Simulation summary

| Crystal | Symmetry | System | Method | Remark | Result |
|---|---|---|---|---|---|
| ordered In0.5Ga0.5Sb | #1 | Zn incorporated on the In sublattice (site 1 of 3), substitution level 1/6 | PBEsol | - | a-axis lattice constant 4.389 Å; b lattice parameter 7.725 Å; unit-cell parameter c 11.74 Å; ⟨d_NN⟩ (dopant site, 4-fold coordination) 2.622 Å; relative change in volume per atom -2.523 % |
| Ge4H | - | 2D sheet, Cl substituted for the outermost H atoms | PBE | - | ionisation energy 5.92 eV |
| Mn | #225 | (110) facet, slab thickness = 8.7 Å | PBEsol | doubtful: it includes the strain energy of another functional's geometry | surface energy γ 3.43 J/m2 |
| ordered ZnS0.75Te0.25 | #156 | (11-20) facet, slab thickness = 9.8 Å | PBE0@PBE | - | electron affinity 2.87 eV |
| InGa2PAs2 | P3m1 | (11-20) surface, 6.2 Å film | r²SCAN | - | ionisation energy 5.33 eV |
| CoVSi | #62 | (100) facet, slab thickness = 11.8 Å | PET-OMat-S (machine-learned potential) | - | surface energy γ 3.05 J/m2 |
| ordered Ge0.375Si0.625 | #38 | - | GFN1-xTB (tight binding) | - | elastic-constant Debye temperature T_D 415.7 K |
| IrCu4Al5 | P4/m | neutral Al vacancy (8-fold site), 30-atom cell | revPBE | - | electronic DOS in a window of about ±0.4 eV centered on the Fermi energy 0.269 states/eV per atom |
| BiIn | - | (100)-oriented film, ≈12-Å-thick layer | PBEsol | - | work function 4.11 eV |
| ZnMg5O6 | #12 | (100) facet, slab thickness = 12.7 Å | SevenNet-l3i5 (machine-learned potential) | - | surface energy γ 0.86 J/m2 |
| In2PBr | #31 | 2D sheet, 2L | HSE06@PBE | doubtful: the k-points may have missed a band edge, or a crossing of bands | ionisation energy 5.91 eV |
| ordered W0.25Mo0.75 | #166 | (0001) facet, slab thickness = 5.4 Å | PBE | - | electronic DOS in a window of about ±0.2 eV centered on the Fermi energy 1.187 states/eV per atom |